Relaxed structures from a DFT study of anatase TiO2 with 1 Er for Ti and 1 F for O in 16 formula units; lowest arrangement found, stress-free

They can include metastable forms, forms that only their symmetry keeps from distorting, and reference structures, such as a clean host or a free molecule. Many lattices were held, and may come from another functional. Learned potentials proposed many of the starting structures, and made any amorphous part.

A crystal, started in the anatase structure (ErTi15O31F), relaxed in PBEsol with the lattice free:
{"group": "Pm", "cell": {"a": 7.592, "b": 7.551, "c": 9.757, "beta": 90.1}, "sites": [["Er", "1b", 0.75, 0.5, 0.5017], ["F", "1a", 0.7502, 0, 0.7659], ["O", "1a", 0.0013, 0, 0.0406], ["O", "1a", 0.0026, 0, 0.4492], ["O", "1a", 0.2502, 0, 0.2896], ["O", "1a", 0.2507, 0, 0.7025], ["O", "1a", 0.4983, 0, 0.4492], ["O", "1a", 0.5009, 0, 0.0409], ["O", "1a", 0.7502, 0, 0.2905], ["O", "1b", 0.0081, 0.5, 0.0371], ["O", "1b", 0.0148, 0.5, 0.4396], ["O", "1b", 0.2495, 0.5, 0.2778], ["O", "1b", 0.2498, 0.5, 0.7016], ["O", "1b", 0.4849, 0.5, 0.4408], ["O", "1b", 0.4921, 0.5, 0.0374], ["O", "1b", 0.7503, 0.5, 0.2735], ["O", "1b", 0.7508, 0.5, 0.7294], ["O", "2c", 0.0018, 0.2477, 0.2013], ["O", "2c", 0.0023, 0.2499, 0.7954], ["O", "2c", 0.2503, 0.2491, 0.5432], ["O", "2c", 0.2511, 0.2457, 0.9539], ["O", "2c", 0.4984, 0.2479, 0.2017], ["O", "2c", 0.499, 0.2505, 0.7953], ["O", "2c", 0.7506, 0.2194, 0.5692], ["O", "2c", 0.7508, 0.2551, 0.9636], ["Ti", "1a", 0.0047, 0, 0.2446], ["Ti", "1a", 0.2503, 0, 0.4976], ["Ti", "1a", 0.4951, 0, 0.2449], ["Ti", "1a", 0.7505, 0, 0.484], ["Ti", "1b", 0.2498, 0.5, 0.4928], ["Ti", "1b", 0.4891, 0.5, 0.2421], ["Ti", "1b", 0.9918, 0.5, 0.2414], ["Ti", "2c", 0.0061, 0.25, 0.9995], ["Ti", "2c", 0.2506, 0.2506, 0.7478], ["Ti", "2c", 0.4978, 0.2501, 0.9997], ["Ti", "2c", 0.7506, 0.2597, 0.7669]]}

A crystal, started in the anatase structure (ErTi15O31F), relaxed in r2SCAN+rVV10 with the lattice free:
{"group": "Pm", "cell": {"a": 7.599, "b": 7.56, "c": 9.737, "beta": 90.09}, "sites": [["Er", "1b", 0.7498, 0.5, 0.5015], ["F", "1a", 0.7501, 0, 0.7659], ["O", "1a", 0.0006, 0, 0.0403], ["O", "1a", 0.0025, 0, 0.4497], ["O", "1a", 0.2501, 0, 0.2891], ["O", "1a", 0.2508, 0, 0.7028], ["O", "1a", 0.4982, 0, 0.4497], ["O", "1a", 0.5014, 0, 0.0406], ["O", "1a", 0.7501, 0, 0.2903], ["O", "1b", 0.0085, 0.5, 0.0367], ["O", "1b", 0.0145, 0.5, 0.4402], ["O", "1b", 0.2496, 0.5, 0.2777], ["O", "1b", 0.2498, 0.5, 0.7024], ["O", "1b", 0.4849, 0.5, 0.4412], ["O", "1b", 0.4916, 0.5, 0.037], ["O", "1b", 0.7502, 0.5, 0.2724], ["O", "1b", 0.7508, 0.5, 0.73], ["O", "2c", 0.0021, 0.2478, 0.2018], ["O", "2c", 0.0021, 0.2492, 0.7949], ["O", "2c", 0.2502, 0.2491, 0.5427], ["O", "2c", 0.251, 0.2453, 0.9543], ["O", "2c", 0.4981, 0.2479, 0.2021], ["O", "2c", 0.4992, 0.2499, 0.7949], ["O", "2c", 0.7505, 0.2196, 0.5689], ["O", "2c", 0.7508, 0.2557, 0.964], ["Ti", "1a", 0.0046, 0, 0.2448], ["Ti", "1a", 0.2503, 0, 0.4978], ["Ti", "1a", 0.495, 0, 0.245], ["Ti", "1a", 0.7504, 0, 0.4845], ["Ti", "1b", 0.2496, 0.5, 0.4923], ["Ti", "1b", 0.4905, 0.5, 0.242], ["Ti", "1b", 0.9931, 0.5, 0.2414], ["Ti", "2c", 0.0061, 0.2499, 0.9995], ["Ti", "2c", 0.2506, 0.2507, 0.7477], ["Ti", "2c", 0.4976, 0.25, 0.9997], ["Ti", "2c", 0.7506, 0.2598, 0.7667]]}

A crystal, started in the anatase structure (ErTi15O31F), relaxed in LDA with the lattice free:
{"group": "Pmm2", "cell": {"a": 7.494, "b": 7.531, "c": 9.669}, "sites": [["Er", "1d", 0.5, 0.5, 0.498], ["F", "1b", 0, 0.5, 0.2351], ["O", "1a", 0, 0, 0.2973], ["O", "1a", 0, 0, 0.7104], ["O", "1b", 0, 0.5, 0.71], ["O", "1c", 0.5, 0, 0.2979], ["O", "1c", 0.5, 0, 0.7217], ["O", "1d", 0.5, 0.5, 0.2699], ["O", "1d", 0.5, 0.5, 0.7269], ["O", "2e", 0.2458, 0, 0.0459], ["O", "2e", 0.2492, 0, 0.4573], ["O", "2f", 0.22, 0.5, 0.4309], ["O", "2f", 0.2544, 0.5, 0.0358], ["O", "2g", 0, 0.2481, 0.5502], ["O", "2g", 0, 0.2496, 0.9594], ["O", "2h", 0.5, 0.2354, 0.5595], ["O", "2h", 0.5, 0.2421, 0.9632], ["O", "4i", 0.2479, 0.2483, 0.7981], ["O", "4i", 0.2495, 0.2484, 0.205], ["Ti", "1a", 0, 0, 0.5024], ["Ti", "1b", 0, 0.5, 0.5158], ["Ti", "1c", 0.5, 0, 0.5076], ["Ti", "2e", 0.2506, 0, 0.2523], ["Ti", "2f", 0.2593, 0.5, 0.2334], ["Ti", "2g", 0, 0.2454, 0.7552], ["Ti", "2h", 0.5, 0.249, 0.7582], ["Ti", "4i", 0.25, 0.246, 0.0005]]}
